Simulation summary

GdSb (100) on an AlNbO4 (001) substrate
functional: r2SCAN+rVV10
shortest interatomic distance across the interface: 2.41 Å
dipole-induced potential shift at the interface: 0.45 eV